First-principles data

| crystal | case | method | remark | work of separation (at the weakest cut) [J/m²] |
|---|---|---|---|---|
| Rh/F/Rh sandwich with fcc (001) leads and an F coverage of 6.9 atoms/nm² | layers listed bottom to top, close-packed directions aligned | r2SCAN | this method missed its lab check; an idealized interface; it has moments that may be an artifact | 2.63 |